First-principles data

- hexagonal La2O3 in P-3m1, Hf on La's site next to interstitial O, charge 0, spin 1/2, about Cs symmetry, nucleus: La with 7 O at 2.28 to 2.78 Å, 5.49 Å from the atom with the most spin: HSE06 hybrid DFT (remark: this charge is never the stable one; the isotropic part lacks core polarization) smallest-magnitude principal value of the ¹³⁹La hyperfine tensor 3.35 MHz, intermediate-magnitude principal value of the ¹³⁹La hyperfine tensor 3.36 MHz, eigenvalue of the ¹³⁹La hyperfine interaction tensor with the largest absolute value 5.11 MHz